Calculated properties

- IrSi in Pnma, dissolved La, rich limits set by the pure elements or spontaneous vacancies, ignoring other compounds: RPBE on r2SCAN geometries (remark: the same calculation in r2SCAN missed its lab check; may not be converged with the cell's size; this route is in doubt) equilibrium activation energy for diffusion by the Si vacancy mechanism, relative to its most stable site (Ir-rich limit) 1.56 eV, equilibrium activation energy for diffusion by the Si vacancy mechanism, relative to its most stable site (Si-rich limit) 4.47 eV
- bixbyite yttrium(III) oxide, zirconium-on-yttrium substitution neighboring interstitial hydrogen, charge -1, C1 symmetry, local vibrational mode: the 2nd highest of 3: HSE06 at r2SCAN's lattice harmonic vibrational frequency 1112 1/cm
- HfN in Fm-3m, Os migration by the vacancy mechanism, on Hf's site, paired with a vacancy of Hf: DFT (r2SCAN) (remark: this method missed its lab check) diffusion activation energy at constant vacancy concentration 2.60 eV
- PtAl2 in Fm-3m, dissolved Pd, rich limits set by the pure elements or spontaneous vacancies, ignoring other compounds: RPBE on r2SCAN geometries (remark: the same calculation in r2SCAN missed its lab check) equilibrium activation energy for diffusion by the Al vacancy mechanism, relative to its most stable site (Pt-rich limit) 1.56 eV, equilibrium activation energy for diffusion by the Al vacancy mechanism, relative to its most stable site (Al-rich limit) 5.54 eV
- bare (111)-oriented Ir, band of the symmetric Ir-C stretch of C bonded to three Ir and O (mixed with the skeletal bend at Ir bonded to C and 9 Ir; skeletal bend at Ir bonded to C, Co and 9 Ir; one mode per cell) at the reacting site after the step CoCp(CO)2 → Co(C5H5)(CO)* + CO*, 1.0 nm² per periodic cell: DFT (PBEsol) (remark: such values missed their lab check in r2SCAN+rVV10; the product may have lower forms) harmonic frequency 403 1/cm
- Hf(N(CH3)2)4(g) + CH3OH(g) → Hf(N(CH3)2)3(CH3O)(g) + HN(CH3)2(g): ωB97X-D3(BJ) 298 K reaction entropy at 1 bar 15.0 J/(mol K), ZPE contribution to the enthalpy of reaction 3.7 kJ mol⁻¹
- monoclinic BiSbTe3 in P2/m, tin-on-bismuth substitution, alloy with an ordered atomic arrangement: HSE06 + a hydrogenic model with r2SCAN's band mass (remark: an unsure finite-size correction; spin-orbit coupling matters here, and is left out; this method missed its lab check) acceptor ionization energy (-/0) 0.00 eV, transition level ε(-/0) measured down from the CBM 0.63 eV
- amorphous In-Zn oxide (In:Zn = 2:1), O atom (neighbours Zn at 2.05 Å (which has 5 O), In at 2.09 Å (6 O), Zn at 2.10 Å (5 O), In at 2.13 Å (6 O)), defect-free, quenched sample 1, 1 eV broadening, energy scale calibrated to ZnO's measured peak: LAK with a full core hole on r2SCAN geometries (remark: such values missed their lab check; a learned potential made the glass) oxygen K-edge XAS onset (0.25 Mb cross-section threshold) 531.62 eV, absorption-weighted mean photon energy ⟨E⟩ at the O K edge from 528 to 548 eV 538.31 eV, 1st peak energy in O K-XANES (of 3 peaks) 533.4 eV, O K-edge absorption peak energy (2nd of 3 peaks) 535.5 eV, oxygen K-edge NEXAFS peak position (3rd peak out of 3) 539.8 eV
- SiH3CH3 adsorbed on Ru/Si-terminated CsCl-type RuSi(110) precovered with 8.2 CH3 per nm², slab cell with a surface area of 0.97 nm²: optB88-vdW//rev-vdW-DF2 (remark: a rough estimate, and no saddle; the path's top lies elsewhere) barrier to passage of the molecule through the surface layer, measured from the gas phase 0.26 eV
- bare monoclinic HfO2(-111), surface O atom (bonded to 3 Hf, and to S of the adsorbate; 0.2 Å below the adsorbate-free surface's top heavy atom) beside reacted SF4 (split into F3S (on Hf and O) and F (on Hf)), coverage 0.76 per nm²: r2SCAN+rVV10 (remark: other products may be lower) min. O-Hf bond distance 2.28 Å, d_max(O–Hf) 2.71 Å, d(O–S_ads) 1.53 Å
- Ga-Zn-O in the amorphous phase (Ga:Zn at. ratio 5:1), O atom (bonded to 3 Ga; 2.63 Å from the defect) at interstitial H (charge -1; as H on metal; nearest metals Ga at 1.6 Å, Ga at 2.3 Å, Ga at 2.6 Å, Ga at 3.0 Å and Ga at 3.2 Å): HSE06 on r2SCAN geometries (remark: such values missed their lab check; a learned potential made the glass; usually not the lowest form at this charge) ¹⁷O quadrupolar coupling constant C_Q 6.25 MHz
- In-Zn-O in the amorphous phase (In:Zn at. ratio 5:1), O atom (neighbours In at 2.00 Å (which has 4 O), In at 2.03 Å (5 O), In at 2.19 Å (5 O); 3.04 Å from the defect) at an O vacancy (charge +2; the missing O was bonded to 1 In and 2 Zn; nearest metals In at 2.4 Å, Zn at 2.4 Å, Zn at 2.7 Å, In at 3.6 Å and In at 3.7 Å), spectral broadening 1 eV, measured ZnO peak used as the energy calibration standard: r2SCAN with a full core hole (remark: such values missed their lab check; a learned potential made the glass) oxygen K-edge XAS onset (0.25 Mb cross-section threshold) 530.63 eV, absorption-weighted mean photon energy ⟨E⟩ at the O K edge from 528 to 548 eV 538.33 eV, 1st peak energy in O K-XANES (of 4 peaks) 533.7 eV, O K-edge absorption peak energy (2nd of 4 peaks) 535.0 eV, oxygen K-edge NEXAFS peak position (3rd peak out of 4) 538.3 eV, O K-edge XAS peak position (4th of 4 peaks) 545.7 eV